Computed values

MgY4Se7 (Cm), +3% uniaxial strain along [010]; GGA-PBEsol; V/N 24.6 Å³ per atom
In2AlBi3 (Cm); HSE; V/N 28.4 Å³ per atom
KAgO2 (C2/c, monoclinic), ε_biax = +1% in the (001) plane; PET-OMat-S (machine-learned potential); V/N 21.2 Å³ per atom
RhPtAl2 (Pmmm, orthorhombic); GGA-PBEsol; V/N 13.7 Å³ per atom